{"compound": "gas-phase dissociation Cr(CO)5(CNMe)⁺ → Cr(CO)4(CNMe) + CO⁺", "system": "CNMe: methyl isocyanide", "method": "ωB97M-V//ωB97X-D3(BJ)", "remark": "not checked against measurements; far from the other functionals; the double hybrid and the other functionals disagree", "dissociation energy (T = 0 K) [eV]": 8.92}
{"compound": "gas-phase dissociation Zr(OMe)4(OMe2)⁺ → Zr(OMe)4 + Me2O⁺", "method": "ωB97M-V//ωB97X-D3(BJ)", "remark": "not checked against measurements", "dissociation energy (T = 0 K) [eV]": 2.11}
{"compound": "gas-phase dissociation BMe2(CH2SiMe3)⁺ → BMe2 + CH2SiMe3⁺ (rearranged)", "method": "ωB97M-V//ωB97X-D3(BJ)", "remark": "not checked against measurements", "dissociation energy (T = 0 K) [eV]": 1.95}
{"compound": "the gas-phase dissociation SbCl2(NEtMe)⁻ → SbCl2⁻ + NEtMe", "method": "ωB97M-V//ωB97X-D3(BJ)", "remark": "not checked against measurements; a ground state's spin is unsure", "dissociation energy (T = 0 K) [eV]": 1.95}